Simulation summary

With r²SCAN+rVV10, we obtain for the band of the C-H stretch of CH3 bonded to Si (one mode per cell) on amorphous SiO2 with 4.1 Si-CH3 per nm² (in-plane cell area of 1.5 nm²) (remark: not checked against measurements; one small patch, and a learned potential made the glass) an infrared intensity I⊥ (per cell, field perpendicular to the surface plane) of 0.6 km/mol.
With r²SCAN+rVV10, we obtain for the band of the antisymmetric Si-H stretch of SiH3 bonded to Si (one mode per cell) at the reacting site after the step Si2H6(g) → Si2H5* + H* (at two bonded surface atoms (bare Ge and bare Ge)) on Si(110) covered with hydrogen except at the reacting site (in-plane cell area of 1.3 nm²) (remark: not checked against measurements; this method's intensities are noisy on Si and Ge, and weak ones by twofold or more; the product may have lower forms) an infrared intensity I⊥ (per cell, field perpendicular to the surface plane) of 2.6 km/mol.